Calculated properties

polar orthorhombic HfO2 (#29), Al-for-Hf substitution complexed with a Sc-for-Hf substitution, charge -1, spin 1/2, about C1 symmetry, nucleus: O with 1 Al at 1.91 Å, 1 Hf at 2.29 Å and 1 Sc at 2.57 Å, with the most spin
functional: PBEsol on HSE06 geometries
remark: this charge is never the stable one; the electron may be partly the host's own
isotropic hyperfine parameter a for ¹⁷O: -27.7 MHz
¹⁷O dipolar hyperfine coupling T (A∥ = a_iso + 2T): -91.6 MHz
¹⁷O quadrupolar coupling constant C_Q: -9.12 MHz
net spin within the atom's Voronoi cell: 0.608 electrons